Compound; Symmetry; Functional; Remark; Total energy with respect to the P3m1 structure (form 1) [meV atom⁻¹]
indium gallium aluminum phosphide InGaAlP₃; Imm2, #44; optB88-vdW; doubtful: it includes the strain energy of another functional's geometry; -11.24